Computed values

crystal  system  theory  remark  barrier height from the separately adsorbed reactants [eV]
reaction Ta(N(CH3)2)2(NH2)* + H* → Ta(N(CH3)2)(NH2)* + HN(CH3)2* on N-terminated ε-TaN(10-11)  -  rev-vdW-DF2  this method missed its lab check; the saddle is only one stage's, and another may be higher; DFT didn't follow the whole path  2.37
reaction Ru(EtCp)2* + H* → Ru(EtCp)* + EtCpH* on Ru(10-15)  EtCpH: 1-ethylcyclopentadiene  RPBE//rev-vdW-DF2  the saddle is only one stage's, and another may be higher; DFT didn't follow the whole path  0.99
step in which adsorbed MoCl4 and adsorbed Al react to give adsorbed MoCl3 and adsorbed AlCl on Mo(110)  -  r2SCAN+rVV10//rev-vdW-DF2  the same calculation in rev-vdW-DF2 missed its lab check; the saddle is only one stage's, and another may be higher; DFT didn't follow the whole path  0.68
step in which adsorbed CH2CHCHCHO and adsorbed O react to give adsorbed CH2CHCHCO and adsorbed OH on Ir(211)  -  rev-vdW-DF2  this method missed its lab check; a much lower path may exist  2.33
Ti(CH3)Cl3* + H* → TiCl3* + CH4* on γ-TiAl(110) (Al termination)  -  r2SCAN+rVV10//rev-vdW-DF2  the same calculation in rev-vdW-DF2 missed its lab check; a much lower path may exist; the slab's lower magnetic state isn't used  1.55
reaction MoH2Cp2* + H* → MoHCp2* + H2* on Si-terminated tetragonal MoSi2(112)  -  RPBE//rev-vdW-DF2  -  1.01
reaction H2* + Cl* → HCl* + H* on Cu(111)  -  optB88-vdW//rev-vdW-DF2  the same calculation in rev-vdW-DF2 missed its lab check  1.11
the reaction H2* + Cl* → HCl* + H* on Si-terminated IrSi(011) (axes b < a < c)  -  optB88-vdW//rev-vdW-DF2  the same calculation in rev-vdW-DF2 missed its lab check  1.02
Langmuir–Hinshelwood step H2* + O* → OH* + H* on Si-terminated Mo3Si(110)  -  optB88-vdW//rev-vdW-DF2  the same calculation in rev-vdW-DF2 missed its lab check  0.52
the reaction Al(CH3CH(CH2)CH3)3* + RhCl(CO)2* → Al(CH3CH(CH2)CH3)3Cl* + Rh(CO)2* on Al/Rh-terminated RhAl(110)  -  r2SCAN+rVV10//rev-vdW-DF2  the same calculation in rev-vdW-DF2 missed its lab check; only an estimate, as no saddle converged  1.39
the reaction SiCl* + H* → HCl* + Si* on Si-terminated C49-TiSi2(021) (axes a < c < b)  -  optB88-vdW//rev-vdW-DF2  the same calculation in rev-vdW-DF2 missed its lab check  1.70
Al(CH3)2Cl2* + Ir(CO)3* → Ir(CH3)(CO)3* + Al(CH3)Cl2* on IrAl(110) (Al/Ir termination)  -  RPBE//rev-vdW-DF2  further bonds break past the saddle  1.14
step from cyclo[CH2CHCHCHCH2CHCHCH]* and O* (initial state) to cyclo[CCHCH2CHCHCHCH2CH]* and OH* (final state) on the Rh(111) facet  -  rev-vdW-DF2  this method missed its lab check  1.54
step in which adsorbed CH3NC and adsorbed O react to give adsorbed CH2NC and adsorbed OH on Co(0001)  -  optB88-vdW//rev-vdW-DF2  the same calculation in rev-vdW-DF2 missed its lab check  1.23
AlI3* + ScI3* → AlI4* + ScI2* on Al3Sc(111) (Al/Sc termination)  -  optB88-vdW//rev-vdW-DF2  the same calculation in rev-vdW-DF2 missed its lab check; the barrier may be too low, as DFT didn't follow the whole path; only an estimate, as no saddle converged; the top lies below the separated reactants or products  1.04
surface step H2O* + F* ⟶ HF* + OH* on θ-CuAl2(001) terminated by Al  -  r2SCAN+rVV10//rev-vdW-DF2  the same calculation in rev-vdW-DF2 missed its lab check; a lower minimum lies just before the saddle  0.54